Computed values

Task: estimate the r²SCAN result for wurtzite CdS (P63mc) with I on 1.39% of the S sites (2.8×10²⁰ cm⁻³) (periodic array of neutral dopants, at the undoped r2SCAN+rVV10 lattice, no spin-orbit coupling) (remark: not checked against measurements).
Answer: Fermi level position above the conduction band edge of the undoped host in the rigid-band approximation (RBA) at the same electron count 0.679 eV and electronic density of states at E$_{F}$ from the undoped band structure, rigidly filled with the same number of conduction electrons 8.2e+20 per eV per cm³

Task: estimate the r²SCAN result for Sb-substituted rutile GeO$_{2}$ (P42/mnm) ([Sb] = 2.2×10²¹ cm⁻³, 6.25% of Ge sites) (periodic charge-neutral doping, pristine r2SCAN lattice constants, SOC not included) (remark: not checked against measurements).
Answer: Fermi level position above the conduction band edge of the undoped host in the rigid-band approximation (RBA) at the same electron count 1.567 eV and electronic density of states at E$_{F}$ from the undoped band structure, rigidly filled with the same number of conduction electrons 3e+21 per eV per cm³